r²SCAN run on Tl3HSe2O8 (#8) finished: H–O nearest-neighbor distance = 1.03 Å, Se–O nearest-neighbor distance = 1.62 Å, Tl–O nearest-neighbor distance = 2.79 Å
r²SCAN run on Ti5Mn4Rh (P4/mmm) finished: Ti–Mn nearest-neighbor distance = 2.55 Å, Ti–Rh nearest-neighbor distance = 2.68 Å
r²SCAN run on AuPdSrBa (#216) finished: Ba–Au nearest-neighbor distance = 3.33 Å, Ba–Pd nearest-neighbor distance = 3.33 Å, Sr–Pd nearest-neighbor distance = 3.33 Å
r²SCAN run on GaPdNiHf (#216) finished: Hf–Ni nearest-neighbor distance = 2.69 Å, Hf–Pd nearest-neighbor distance = 2.69 Å, Ni–Ga nearest-neighbor distance = 2.69 Å